Formula; Symmetry; Method; Result
monoclinic lanthanum oxyorthosilicate; C2/c, No. 15; DFT (r2SCAN); distance to the next valence band 0.00 eV
trigonal SnYCsI6; P312, No. 149; r2SCAN+rVV10; "electrons per atom (filled shells, Cs 5p) 6.0; band centre from the valence band top (filled shells, Cs 5p) -7.80 eV; electrons per atom (filled shells, Y 4d) 1.8; electrons per atom (filled shells, Sn 5s) 2.0; band centre from the valence band top (filled shells, Sn 5s) -5.11 eV; electrons per atom (filled shells, Sn 5p) 1.6"
tetragonal Ga2PdRhCa; I-4m2, No. 119; DFT (r2SCAN); "absorption of a small sphere in water (400 to 700 nm) 23 μm²/μm³; absorption of a small sphere in water (700 to 1350 nm) 5.9 μm²/μm³"
monoclinic InYTe2; P2/m, No. 10; r2SCAN+rVV10; calculated band gap 0.81 eV
monoclinic SnAuPd4; C2/m, No. 12; DFT (r2SCAN); "electrons per atom (filled shells, Sn 5p) 2.6; band centre from the Fermi level (filled shells, Sn 5p) -4.20 eV"
cubic WV4Hf; F-43m, No. 216; DFT (r2SCAN); "states at the Fermi level per eV per atom of its element (Hf 5d) 1.14; states at the Fermi level per eV per atom of its element (V 3d) 1.55; states at the Fermi level per eV per atom of its element (W 5d) 0.99"
tetragonal Ga2Pt4Ca; P4_2/mnm, No. 136; DFT (r2SCAN); formation energy -0.83 eV/atom
monoclinic CsHgC2O6; C2/c, No. 15; DFT (r2SCAN); "mean Bader basin volume (Cs) 35.9 Å³; mean Bader basin volume (Hg) 23.2 Å³; mean Bader basin volume (C) 3.3 Å³; mean Bader basin volume (O) 17.5 Å³"